Computed values

1. single In atom adsorbed on the pristine β-Si3N4(0001) surface, not reacted with the substrate: GGA-PBEsol (remark: the same calculation in r2SCAN+rVV10 missed its lab check; the surface is metastable, as it has a lower form) adatom adsorption energy vs. free atom, sign chosen so that positive means bound 2.97 eV